Computed values

| compound | system | theory | remark | ⁷¹Ga QCC (C_Q) [MHz] |
|---|---|---|---|---|
| a-InGaZnO4 at a low density of 5.53 g/cm³ | Ga atom (bonded to 4 O at 1.84 to 1.91 Å), defect-free, quenched sample 8 | HSE06 on r2SCAN geometries | such values missed their lab check; a learned potential made the glass | 12.9 |